We ran GGA-PBEsol on the Ta_Ga^{0} defect in trigonal Ga3Hf3Ta2 (space group P-31m) (48-atom cell, from the pure elements) and found that its defect formation enthalpy ΔH_f is 2.01 eV.